DFT results

(2×1)-O/W(110) with 1/2 ML of O at 3-fold sites, reaction Hf(NMe2)4 → C8H23HfN4* + H* (by C-H scission, on the surface's metal atoms; Hf(NMe2)4 = tetrakis(dimethylamido)hafnium) at a full inhibitor layer of butanethiol (bound by BuSH → C4H9S* + ½ H2; 5.3 per nm²), less one molecule per cell,, 1.70 nm² cell
functional: r2SCAN+rVV10
remark: the reference layer relaxed to a lower form
net Bader charge of the reacting W atom at the TS: 0.56 e
net Bader charge of the reacting C atom at the TS: 0.55 e
net Bader charge of the reacting H atom at the TS: -0.29 e

bare NiAl(110), reaction Hf(OtBu)4 → Hf(OtBu)3* + OtBu* (Hf(OtBu)4 = tetrakis(tert-butoxo)hafnium), 0.92 nm² cell, gas at 10 Pa
functional: transition-state theory on optB88-vdW//r2SCAN+rVV10
remark: r2SCAN+rVV10 missed its lab check on sticking probabilities; crowded by its periodic images; the product can fall back, so it assumes a further step that takes 1 s; the saddle may be that of another motion; with estimated vibrations
log10 of the net rate per site in s⁻¹ at 150 °C, ignoring competing reactions: -13.9
log10 of the net rate per site in s⁻¹ at 250 °C, ignoring competing reactions: -12.4
log10 of the net rate per site in s⁻¹ at 350 °C, ignoring competing reactions: -13.7
log10 of the net rate per site in s⁻¹ at 450 °C, ignoring competing reactions: -14.7

aminated monoclinic HfO2(001), with 3.8 bridging NH2 and 3.8 bridging OH per nm², reaction O-H* + Hf(NMe2)4 → O-Hf(NMe2)3* + HNMe2 (Hf(NMe2)4 = tetrakis(dimethylamido)hafnium), 1.06 nm² cell, gas at 10 Pa
functional: transition-state theory on rev-vdW-DF2//r2SCAN+rVV10
remark: this method missed its lab check on sticking probabilities; a lower path may exist; crowded by its periodic images; the slab has a lower form
log10 of the net rate per site in s⁻¹ at 150 °C, ignoring competing reactions: 2.6
log10 of the net rate per site in s⁻¹ at 250 °C, ignoring competing reactions: 1.0
log10 of the net rate per site in s⁻¹ at 350 °C, ignoring competing reactions: -0.1
log10 of the net rate per site in s⁻¹ at 450 °C, ignoring competing reactions: -0.9

amorphous WO3 with 4.1 OH per nm² (a model of tungsten's native oxide), reaction Mo(MeCp)(CO)2(NO) → Mo(MeCp)(CO)(NO)* + CO (Mo(MeCp)(CO)2(NO) = dicarbonyl(methylcyclopentadienyl)(nitrosyl)molybdenum), 1.46 nm² cell, gas at 10 Pa
functional: transition-state theory on HSE06-D3(BJ)//r2SCAN+rVV10
remark: r2SCAN+rVV10 missed its lab check on sticking probabilities; a lower path may exist; its electronic state is in doubt; one patch of a glass that a learned potential made; with estimated vibrations
log10 of the net rate per site in s⁻¹ at 150 °C, ignoring competing reactions: -9.2
log10 of the net rate per site in s⁻¹ at 250 °C, ignoring competing reactions: -7.7
log10 of the net rate per site in s⁻¹ at 350 °C, ignoring competing reactions: -6.7
log10 of the net rate per site in s⁻¹ at 450 °C, ignoring competing reactions: -5.9